Calculated properties

Crystal & Case & Method & Remark & Ground-state Bader charge of Hf [e] & Final-state Bader charge of Hf, including the core-hole charge [e] \\
\hline
clean (-111) face of HfO2 in the monoclinic phase & surface Hf atom (bonded to 6 O, and to F of the adsorbate; 1.3 Å below the adsorbate-free surface's top heavy atom) beside reacted CF2 (split into CF (on Hf and O) and F (on Hf)), adsorbate coverage of 0.76 per nm² & r²SCAN on r²SCAN+rVV10 geometries & other products may be lower & 2.67 & 2.83 \\